{"compound": "Ca2TiO4", "space_group": "Pnma", "system": "electrons", "method": "r2SCAN + spin-orbit coupling", "thermopower S with 1e+18 carriers/cm³ at 600 K [μV/K]": -600, "thermopower S with 1e+19 carriers/cm³ at 600 K [μV/K]": -403, "thermopower S with 1e+20 carriers/cm³ at 600 K [μV/K]": -213, "thermopower S with 1e+21 carriers/cm³ at 600 K [μV/K]": -71}
{"compound": "ScMo", "space_group": "No. 129", "method": "DFT-r2SCAN", "λ": 0.26, "percentage of the electron-phonon coupling constant λ from the three lowest branches [%]": 33, "Tc [K]": 0.00, "superconducting critical temperature Tc (anisotropic calculation) [K]": 0.00, "renormalized Sommerfeld coefficient γ0(1 + λep) [mJ/(K² mol of formula units)]": 3.9, "spin-summed density of states at the Fermi energy [per eV per atom]": 0.65}
{"compound": "Ge₂As₂Se₅", "space_group": "No. 164", "method": "r2SCAN + spin-orbit coupling", "remark": "The undoped crystal's own electrons and holes change the coefficient by 10 μV/K or more up to 10¹⁹ per cm³ at 600 K and up to 10¹⁹ at 900 K, and the second set's often at heavier doping and lower temperature too. Those values hang on the gap, and on giving electrons and holes the same relaxation time. r2SCAN usually makes a gap too narrow. HSE06 gives these bands a gap of 0.70 eV", "intrinsic a-axis thermopower at 300 K [μV/K]": -127, "intrinsic a-axis thermopower at 600 K [μV/K]": -50, "intrinsic a-axis thermopower at 900 K [μV/K]": -46, "c-axis Seebeck coefficient αc (undoped, T = 300 K) [μV/K]": 320, "c-axis Seebeck coefficient αc (undoped, T = 600 K) [μV/K]": 360, "c-axis Seebeck coefficient αc (undoped, T = 900 K) [μV/K]": 230}
{"compound": "Ba3Fe2O6", "space_group": "I4/mmm", "method": "r2SCAN+U", "r.m.s. amplitude of thermal vibration of Ba along the c-axis at T = 298 K [Å]": 0.078, "rms thermal displacement of Ba atoms normal to the c axis at 298 K [Å]": 0.078, "r.m.s. amplitude of thermal vibration of Fe along the c-axis at T = 298 K [Å]": 0.071, "rms thermal displacement of Fe atoms normal to the c axis at 298 K [Å]": 0.070, "r.m.s. amplitude of thermal vibration of O along the c-axis at T = 298 K [Å]": 0.094, "rms thermal displacement of O atoms normal to the c axis at 298 K [Å]": 0.087}
{"compound": "BiOS", "space_group": "I4/mmm", "method": "r2SCAN + spin-orbit coupling", "remark": "The undoped crystal's own electrons and holes change the coefficient by 10 μV/K or more up to 10¹⁹ per cm³ at 600 K and up to 10²⁰ at 900 K, and the second set's often at heavier doping and lower temperature too. Those values hang on the gap, and on giving electrons and holes the same relaxation time. r2SCAN usually makes a gap too narrow. HSE06 gives these bands a gap of 0.92 eV", "equilibrium electron-hole pair density of the undoped crystal at 300 K [per cm³]": 2.8e+15, "equilibrium electron-hole pair density of the undoped crystal at 600 K [per cm³]": 9.9e+17, "equilibrium electron-hole pair density of the undoped crystal at 900 K [per cm³]": 8.5e+18}
{"compound": "Sr₂MnGe₂O₇ melilite", "method": "r2SCAN+U and HSE06", "static relative permittivity": 9.8}
{"compound": "SrNbVO₆", "space_group": "No. 143", "method": "DFT-r2SCAN", "remark": "signs depend on the cell's orientation", "piezoelectric constant e11 [C/m²]": -0.21, "piezoelectric constant e14 [C/m²]": -0.07, "piezoelectric constant e15 [C/m²]": 0.30, "piezoelectric constant e22 [C/m²]": 0.25, "piezoelectric constant e31 [C/m²]": 0.27, "piezoelectric constant e33 [C/m²]": 0.25}
{"compound": "farringtonite-type MgCo₂(PO₄)₂", "system": "absolute temperature 600 K", "method": "r2SCAN+U", "lattice thermal conductivity (κl) along [100] [W/(m K)]": 2.9, "lattice contribution to the b-axis thermal conductivity [W/(m K)]": 1.9, "lattice part of the thermal conductivity along c [W/(m K)]": 2.8}